Ba₃Cu₄Si₂ (C2/m, #12) by r2SCAN (remark: metallic, and in good metals electrons carry most of the heat) => Pugh's ratio B/G 2.37, longitudinal speed of sound 3.56 km s⁻¹, transverse wave speed cT 1.85 km s⁻¹, average acoustic velocity 2.07 km s⁻¹, Debye temp. 213 K, κL,min 0.48 W/(m·K)